Calculations on interstitial carbon near the interface between amorphous Al2O3 and the underlying amorphous InGaZn4O7 (3.5 Å into the amorphous InGaZn4O7 from interface 2, bonded to 3 O at charge +4, bonded to 1 In + 2 O at charge +2) with HSE06 (remark: one site in one model; one charge is only metastable; the glass itself may hold the carrier; includes a wider rearrangement of the stack; not converged with the cell's size; this method missed its lab check; includes rebonding) yield an ε_vert(+3→+4) − E_VBM(a-InGaZn4O7) of 0.17 eV, a reorganisation energy released in charge state +4 after vertical charge transition from +3 of 2.95 eV and a 1D configuration coordinate offset ΔQ, charge states +4/+3 of 10.4 amu^½ Å.
Calculations on the sublimation Ti2(C7H12N3)4(NtBu)2(s) → Ti2(C7H12N3)4(NtBu)2(g) (C7H12N3 has SMILES C1CN=C2[N-]CCCN2C1) (molecular crystal, space group 61 (Pbca), unit cell of 4 formula units) with PBE0-D4//rev-vdW-DF2 (remark: the same calculation in rev-vdW-DF2 missed its lab check on differences between like compounds) yield a magnitude of the static lattice energy (vibrations neglected) of 184.6 kJ/mol, a subl. enthalpy (298 K, ΔE_static − 2RT approximation) of 179.6 kJ/mol and a DFT-D4 dispersion term in the electronic sublimation energy of 213.6 kJ/mol.
With r²SCAN on HSE06 geometries, we obtain for the nitrogen-aluminum pair (N_O–Al_Sn) in rutile tin dioxide in P42/mnm, No. 136 (charge -1, spin 1/2, about C2v symmetry, nucleus: O with 3 Sn at 2.05 to 2.07 Å, 3.22 Å from the atom with the most spin, mean of 2 alike) a quadrupolar coupling constant χ of oxygen-17 of 6.07 MHz and a spin density integrated over the atom's Voronoi cell of -0.004 electrons.
Calculations on an O atom (bonded to 1 In and 3 Ga; to 3 Ga without the defect; 3.50 Å from the defect) at an O vacancy (charge 0; the missing O was bonded to 2 In and 1 Ga; nearest metals Ga at 1.6 Å, In at 1.7 Å, In at 2.7 Å, In at 2.9 Å and Ga at 3.4 Å) in In-Ga-O in the amorphous phase (In:Ga at. ratio 1:2) with HSE06 on r²SCAN geometries (remark: such values missed their lab check; a learned potential made the glass) yield a ¹⁷O quadrupolar coupling constant C_Q of 3.24 MHz.
With HISS, we obtain for an iron-on-titanium substitution (Fe_Ti) in rutile titanium dioxide (μ_tot(q = +2) = 4 μB, μ_tot(q = +1) = 3 μB) (remark: one charge is never the lowest (negative U); the spin is unsure; a lower electronic state was found; depends on the cell's size; such values missed their lab check) a vertical transition energy for radiative electron capture, initial charge state +2 of 2.11 eV.
Calculations on the vacancy-silicon pair (V_O–Si_Zn) in wurtzite zinc oxide in P63mc, No. 186 (μ_tot(q = +3) = 1 μB, μ_tot(q = +2) = 0 μB) with DD-r²SCAN + one-dimensional multiphonon theory with HSE06 coupling (remark: one charge is never the lowest (negative U); the pair isn't bound at some charges; from an extrapolated curve; near or past the s-wave limit, so it only shows fast capture; such values missed their lab check badly, and real capture can be far faster) yield a σ_n(T = 300 K) for direct multiphonon capture of an electron at a defect of charge +3 of 4.1e-13 cm².
With one-shot HSE06 on r²SCAN+rVV10 orbitals and geometries, we obtain for a vacuum-separated ZrO2 (112) slab containing 8 cation planes and constructed from the tetragonal structure (space group P42/nmc) (indices w.r.t. 3.6×3.6×5.2 Å cell, O swapped for 2 F on both sides, 3× per side per 37 Å²) (remark: not checked against measurements; the bare film is only metastable; it may have no barrier to the lower form; only metastable) an oxygen-to-fluorine substitution energy of the bare film per O replaced by 2 F (reactant HF, byproduct H2O, negative if favorable) of -2.051 eV and a change in ionization potential relative to the bare film (from the bulk VBM, averaged over both surfaces) of 2.74 eV.
With HSE06-D3(BJ) on r²SCAN+rVV10 geometries, we obtain for a single GaSe sheet placed on a single polar sheet of CuBiP2Se6 (commensurate √3×√3/1×1 stack, 30° relative rotation, matching strain applied to the polar layer, its dipole moment directed towards GaSe, which faces its copper side) (remark: not checked against measurements) a change in electrostatic potential from the vacuum below to the vacuum above of 0.253 V.
Calculations on an interstitial O2 molecule in amorphous Ga-Zn oxide (Ga:Zn = 1:2) (at a site beside a void where it rests at charge 0 as a triplet O2 molecule, with O bonded to Zn at 2.46 Å, and O bonded to Zn at 2.36 Å) with HSE06 (remark: a learned potential made the glass; not checked against measurements, and a related check on crystals missed; one site in one model) yield an effective electron–electron correlation energy U of 0.55 eV.
Calculations on the zinc-tin pair (Zn_In–Sn_In) in cubic indium oxide (charge +1, spin 1/2, on the In site with 6 O at a mean 2.19 Å and the In site with 6 O at a mean 2.19 Å, about C1 symmetry, nucleus: In with 6 O at 2.12 to 2.29 Å, 4.79 Å from the atom with the most spin) with r²SCAN on HSE06 geometries (remark: a lower, rearranged state exists) yield a quadrupolar coupling constant C_Q of ¹¹⁵In of -104 MHz and a spin density integrated over the atom's Voronoi cell of 0.000 electrons.
Calculations on H atom transfer from adsorbed CH3OH to the Al-terminated NiAl(100) surface, leaving CH3O* with RPBE//rev-vdW-DF2 (remark: not checked against measurements) yield a reaction energy for separately adsorbed reactants and products of -1.35 eV.
Calculations on an O atom (bonded to 2 Ga and 1 Zn; 3.07 Å from the defect) at an O vacancy (charge 0; the missing O was bonded to 1 In, 1 Ga and 1 Zn; nearest metals Zn at 1.5 Å, In at 1.6 Å, Ga at 2.6 Å, Ga at 3.3 Å and In at 3.7 Å) in InGaZnO4 (amorphous, quench rate = 3 K/ps) with r²SCAN (remark: such values missed their lab check; a learned potential made the glass) yield a ¹⁷O quadrupolar coupling constant C_Q of -4.98 MHz and an electric-field-gradient (EFG) asymmetry η of 0.81.
Calculations on an indium-on-nitrogen substitution (In_N) in zirconium nitride in Fm-3m, No. 225 with PBEsol on r²SCAN geometries (remark: not checked against measurements) yield an In impurity formation energy, referenced to bulk In and N2 of 10.27 eV.
Calculations on a manganese-on-aluminum substitution (Mn_Al) in 2H-aluminum nitride (μ_tot(q = +2) = 2 μB, μ_tot(q = +1) = 3 μB) with HISS + one-dimensional multiphonon theory with HSE06 coupling (remark: other routes probably dominate; such values missed their lab check badly, and real capture can be far faster) yield a hole trapping cross-section at 300 K, direct multiphonon mechanism, trap charge +1 before capture of 1.1e-21 cm².
With HSE06 on r²SCAN geometries, we obtain for an O atom (bonded to 2 In and 2 Ga; 2.33 Å from the defect) at interstitial H (charge +1; as a hydroxyl; nearest metals Ga at 2.5 Å, In at 2.7 Å, In at 2.7 Å, Ga at 2.8 Å and In at 3.1 Å) in In-Ga-O in the amorphous phase (In:Ga at. ratio 1:1) (remark: such values missed their lab check; a learned potential made the glass) a ¹⁷O quadrupolar coupling constant C_Q of 2.76 MHz.
Calculations on In migration by the interstitial mechanism in NbB2 in P6/mmm with RPBE on r²SCAN geometries (remark: not checked against measurements) yield a barrier to migration parallel to the (001) plane of 2.35 eV, an E_m (3D), upper bound of 4.55 eV, a highest saddle-point energy along the In diffusion path relative to bulk In of 14.38 eV, a relative energy of the true interstitial configuration, referenced to the most stable configuration with the atom on a host site of 1.74 eV and a diffusion barrier between interstitial sites, excluding paths that rest on a host atom's site of 2.80 eV.